Computed values

Within r²SCAN, a (0001)-oriented B3 Co7 Y2 surface (P6/mmm) is found to have an E_ad of Cl using r²SCAN of -2.359 eV.